Computed values

Task: estimate the rev-vdW-DF2 result for ZrTaMo2S8 [P-6m2].
Answer: density of states N(E) averaged over approximately E_F ± 0.4 eV 0.303 states/eV per atom

Q: What does GGA-PBEsol give for ScInTe2 [R-3m] (remark: without LO-TO splitting)?
A: The highest Γ-point phonon frequency is 242 cm^-1.

Q: What does SevenNet-l3i5 (machine-learned potential) give for EuTiO3Cl [C2/m]?
A: The atomic volume is 16 Å³ per atom.

Task: estimate the r2SCAN+SOC result for Lu substituting for Nb in Nb3Au [Pm-3n] (1 in 24) (remark: doubtful: it includes the strain energy of another functional's geometry).
Answer: ΔE_sub -0.1 eV